| Compound | Symmetry | Functional | Calculated minimum direct band gap [eV] |
|---|---|---|---|
| LiZnPO₄ | I4̄, no. 82 | r2SCAN meta-GGA | 5.824 |